Calculated properties

Q: What does GGA-PBEsol give for the Ca2Cl5Rb (100) surface (space group Immm, No. 71) (10.5 Å thin film)?
A: The electron affinity is 2.03 eV.

Task: estimate the r²SCAN result for the Cd2Se2Te3Zn3 (010) surface (space group Cm, No. 8) (4.3 Å thin film).
Answer: electron affinity 3.17 eV

Task: estimate the HSE result for a (100) slab of Rb2UO4 (rubidium uranate) (space group I4/mmm, No. 139) (4.3 Å thin film).
Answer: electron affinity 0.98 eV

Q: What does TASK give for the BeNaSb (11-20) surface (space group P6_3/mmc, No. 194) (4.1 Å thin film)?
A: The electron affinity is 1.80 eV.

Q: What does SG4 give for the CsLaTe2 (11-20) surface (space group R3m, No. 160) (11.7 Å thin film)?
A: The electron affinity is 2.46 eV.

Task: estimate the GGA-PBEsol result for the AlAsGaN (110) surface (space group P222_1, No. 17) (3.6 Å thin film).
Answer: electron affinity 3.41 eV

Q: What does vdW-DF3-opt2 give for the In2N5Sc2Y (110) surface (space group I4/mmm, No. 139) (4.6 Å thin film)?
A: The electron affinity is 3.92 eV.

Q: What does GGA-PBEsol give for the Ag2GeK2S4 (001) surface (space group Fddd, No. 70) (5.2 Å thin film)?
A: The electron affinity is 2.59 eV.

Task: estimate the r²SCAN result for the Cs2I4Te (101) surface (space group I4/mmm, No. 139) (12.9 Å thin film).
Answer: electron affinity 3.28 eV

Q: What does r2SCAN+D4 give for the AsNaRb2 (10-10) surface (space group P6_3/mmc, No. 194) (9.3 Å thin film)?
A: The electron affinity is 2.07 eV.

Task: estimate the mTASK result for a sheet of Pt2SSe2Te (space group P21) (2 layers) (remark: doubtful).
Answer: electron affinity 4.02 eV

Q: What does GGA-PBEsol give for the Br5InK4 (001) surface (space group I4/m, No. 87) (13.1 Å thin film)?
A: The electron affinity is 1.45 eV.

Task: estimate the HSE result for the Co3CsO6 (100) surface (space group C2/m, No. 12) (9.4 Å thin film).
Answer: electron affinity 5.02 eV

Task: estimate the vdW-DF2 result for the (010) surface of SnSiGe2 (space group Pmc21) (7.1 Å film, hydrogen-capped).
Answer: electron affinity 3.86 eV

Q: What does r2SCAN+D3(BJ)-ATM give for the (11-20) surface of Li2BaSrSb2 (space group P-3m1) (9.7 Å film)?
A: The electron affinity is 2.08 eV.

Task: estimate the DFT-LDA result for the H2HfTe (11-20) surface (space group R3m, No. 160) (5.3 Å thin film).
Answer: electron affinity 4.36 eV